{"formula": "Fe2Rh", "sg": "Cmmm", "xc": "DFT-r2SCAN", "reflectance at 450 nm [%]": 56, "reflectance at 550 nm [%]": 56, "reflectance at 633 nm [%]": 55, "reflectance at 650 nm [%]": 56}
{"formula": "Sr2Pd2Sb", "sg": "C2/c", "xc": "r2SCAN+rVV10", "reflectance at 450 nm [%]": 43, "reflectance at 550 nm [%]": 43, "reflectance at 633 nm [%]": 45, "reflectance at 650 nm [%]": 46}
{"formula": "YMnCo4", "sg": "F-43m", "xc": "DFT-r2SCAN", "reflectance at 450 nm [%]": 57, "reflectance at 550 nm [%]": 61, "reflectance at 633 nm [%]": 62, "reflectance at 650 nm [%]": 62}
{"formula": "SrCu2Al2", "sg": "P4/nmm", "xc": "DFT-r2SCAN", "reflectance at 450 nm [%]": 64, "reflectance at 550 nm [%]": 65, "reflectance at 633 nm [%]": 74, "reflectance at 650 nm [%]": 73}
{"formula": "TaMnRuGa", "sg": "F-43m", "xc": "DFT-r2SCAN", "reflectance at 450 nm [%]": 44, "reflectance at 550 nm [%]": 50, "reflectance at 633 nm [%]": 49, "reflectance at 650 nm [%]": 49}
{"formula": "Y2IrPd3Ge4", "sg": "P-4m2", "xc": "DFT-r2SCAN", "reflectance at 450 nm [%]": 45, "reflectance at 550 nm [%]": 49, "reflectance at 633 nm [%]": 59, "reflectance at 650 nm [%]": 60}
{"formula": "MgPd3Au", "sg": "C2/c", "xc": "DFT-r2SCAN", "reflectance at 450 nm [%]": 53, "reflectance at 550 nm [%]": 58, "reflectance at 633 nm [%]": 61, "reflectance at 650 nm [%]": 62}
{"formula": "La2MgGa", "sg": "Cmcm", "xc": "DFT-r2SCAN", "reflectance at 450 nm [%]": 62, "reflectance at 550 nm [%]": 63, "reflectance at 633 nm [%]": 61, "reflectance at 650 nm [%]": 60}
{"formula": "ordered Hg0.5Cd0.5Se", "sg": "R3m", "xc": "r2SCAN+rVV10", "reflectance at 450 nm [%]": 30, "reflectance at 550 nm [%]": 26, "reflectance at 633 nm [%]": 26, "reflectance at 650 nm [%]": 26}
{"formula": "La2Rh4Ga3Ge", "sg": "P-4m2", "xc": "DFT-r2SCAN", "reflectance at 450 nm [%]": 50, "reflectance at 550 nm [%]": 55, "reflectance at 633 nm [%]": 54, "reflectance at 650 nm [%]": 54}
{"formula": "SrPd2Al2", "sg": "P4/nmm", "xc": "DFT-r2SCAN", "reflectance at 450 nm [%]": 60, "reflectance at 550 nm [%]": 73, "reflectance at 633 nm [%]": 69, "reflectance at 650 nm [%]": 70}
{"formula": "ZrTaB2", "sg": "Amm2", "xc": "DFT-r2SCAN", "reflectance at 450 nm [%]": 42, "reflectance at 550 nm [%]": 47, "reflectance at 633 nm [%]": 50, "reflectance at 650 nm [%]": 51}
{"formula": "YFeCo", "sg": "Imma", "xc": "DFT-r2SCAN", "reflectance at 450 nm [%]": 55, "reflectance at 550 nm [%]": 56, "reflectance at 633 nm [%]": 59, "reflectance at 650 nm [%]": 59}
{"formula": "Ag4GaTe5", "sg": "I4/m", "xc": "r2SCAN+rVV10", "reflectance at 450 nm [%]": 39, "reflectance at 550 nm [%]": 36, "reflectance at 633 nm [%]": 40, "reflectance at 650 nm [%]": 44}
{"formula": "Sr4Cu3Ga", "sg": "Pmm2", "xc": "DFT-r2SCAN", "reflectance at 450 nm [%]": 44, "reflectance at 550 nm [%]": 59, "reflectance at 633 nm [%]": 59, "reflectance at 650 nm [%]": 60}
{"formula": "La2Pd6BSb", "sg": "R-3m", "xc": "DFT-r2SCAN", "reflectance at 450 nm [%]": 40, "reflectance at 550 nm [%]": 48, "reflectance at 633 nm [%]": 49, "reflectance at 650 nm [%]": 49}